Compound	Space group	Case	Functional	Remark	Compression modulus [GPa]	expt.
PF5	I4/m	-	PBE+D3(BJ)	-	16	-
α-Sn	Fd-3m	-	DFT (PBE)	-	36	bulk modulus = 42.6 GPa (α (diamond cubic))
NbTaC	P2/m, no. 10	-	PET-OMat-S (machine-learned potential)	-	222	-
Ni2RuPtSi4	Pm, no. 6	-	SevenNet-0 (machine-learned potential)	-	164	-
fcc copper	-	-	DFT (PBEsol)	-	166	bulk modulus = 140 GPa (cold-drawn)
NbMo3	P2/m	-	MACE-MPA-0 (machine-learned potential)	-	294	-
TiPdSi	F-43m	-	r2SCAN meta-GGA	-	158	-
Sn3CO8	C2, no. 5	-	SevenNet-0+D3(BJ) (machine-learned potential)	-	107	-
TiNiSi4	F222	-	SevenNet-l3i5 (machine-learned potential)	doubtful: it relaxed to a cell whose proportions differ from the given one's by over 8%	133	-
carbon	R-3, no. 148	-	DFT (PBEsol)	-	387	C (diamond, Fd-3m): bulk modulus = 435 GPa
AlGa3InN5	P1, no. 1	P1 order with 80% unlike pairs	PET-OMAD-S (machine-learned potential)	-	171	-
GeSi4C5	R3m, no. 160	-	GFN1-xTB (tight binding)	-	197	-